Calculations on a Pb atom occupying an In lattice site in ordered In₀.₂₅Al₀.₇₅P (P4̄3m) (ordered phase of the alloy) with DD-RSH-CAM (remark: a lower state may be missing; this method missed its lab check on levels) yield a no-phonon line energy for hole trapping by the defect in charge state 0 of 1.96 eV, a structural relaxation energy after a defect of charge 0 captures a hole of 0.23 eV, an average phonon energy for hole capture in charge state 0 of 41 meV, a lower limit on the Huang–Rhys factor for hole capture by a center of charge 0 of 5.6, a classical activation barrier to radiationless hole capture at a centre of charge 0 of 3.28 eV and an emission peak energy for radiative hole capture in charge state 0 of 1.73 eV. Calculations on a Fe atom occupying a Dy lattice site in cubic dysprosium sesquioxide (lattice site of multiplicity 8 and Wyckoff letter a, bonded to 6 O, bond lengths averaging 2.28 Å) with r2SCAN with HSE06 band edges (remark: this method missed its lab check on levels) yield a no-phonon line energy for hole trapping by the defect in charge state -1 of 3.61 eV, a structural relaxation energy after a defect of charge -1 captures a hole of 1.14 eV, an average phonon energy for hole capture in charge state -1 of 50 meV, a lower limit on the Huang–Rhys factor for hole capture by a center of charge -1 of 22.7, a classical activation barrier to radiationless hole capture at a centre of charge -1 of 1.33 eV and an emission bandwidth at 300 K for hole capture by a center of charge -1 of 0.65 eV.